Compound & Space group & Theory & Result \\
\hline
Ac(OH)3 & P63/m & r²SCAN & mh (∥ ab) 2.5 m₀; c-axis hole effective mass 0.67 m₀ \\
NaUICl4 & C2/m, monoclinic & r2SCAN+U & effective mass of holes at 18° to the bc-plane normal 20 m₀ \\
Cm2SiO4(CO3) & P-1, triclinic & r²SCAN & hole effective mass along a direction 16° from [1−10] 4.2 m₀; hole effective mass along a direction 17° from [110] 7.5 m₀ \\
KBiMgBr6 & P312, trigonal & r2SCAN+rVV10 & mh (∥ ab) 7.3 m₀; c-axis hole effective mass 6.0 m₀ \\
C6H22B10Ge2 & P2/c & r2SCAN+rVV10 & hole effective mass along [010] 2.9 m₀; hole effective mass mh* at 10° from the (001) normal 7.4 m₀; effective mass of holes at 10° to the a-axis 12 m₀ \\
TlCa2AcTe4 & P2/m, monoclinic & r2SCAN+rVV10 & hole effective mass along a direction 3° from [101] 0.37 m₀; hole effective mass along [010] 0.67 m₀; hole effective mass along a direction 3° from [10−1] 7.3 m₀ \\
AgCuCl6 & P-1, triclinic & r2SCAN+rVV10 & hole effective mass at 2° from the b axis 1.1 m₀; hole effective mass along a direction 14° from [10−1] 20 m₀ \\
Cs2YbBrCl3 & I4mm & r2SCAN+rVV10 & mh (∥ ab) 35 m₀ \\
CaSeO4 & Cmce, orthorhombic & r²SCAN & hole effective mass along the a axis 3.5 m₀; hole effective mass along [010] 3.5 m₀; c-axis hole effective mass 6.2 m₀ \\
LiTlPb2Cl6 & R3, rhombohedral & r2SCAN+rVV10 & mh (∥ ab) 0.87 m₀; c-axis hole effective mass 1.5 m₀ \\
Lu2CuB4O10 & P21/c & r²SCAN & effective mass of holes at 8° to the bc-plane normal 25 m₀; hole effective mass along [010] 44 m₀ \\
KSCN & Pbcm, orthorhombic & r²SCAN & hole effective mass along [010] 1.0 m₀; hole effective mass along the a axis 1.3 m₀; c-axis hole effective mass 28 m₀ \\